First-principles data

* Ga-Zn-O in the amorphous phase (Ga:Zn at. ratio 5:1), Ga atom (neighbours O at 1.87, 1.88, 1.89 and 2.09 Å; H at 1.63 Å; nearest metal Ga at 2.65 Å; 1.63 Å from the defect) at an O vacancy holding one H (charge -1; as H on metal; the missing O was bonded to 2 Ga and 2 Zn; nearest metals Zn at 1.6 Å, Ga at 1.8 Å, Ga at 2.1 Å, Zn at 2.2 Å and Ga at 3.2 Å): HSE06 ΔSCF on r2SCAN geometries (remark: not checked against measurements; a learned potential made the glass; metals trap two of the electrons; without the cell's charged background, about 0.2 eV higher per unit of positive charge) EB(Ga 2p) − ⟨EB(Ga 2p, defect-free film)⟩ -0.37 eV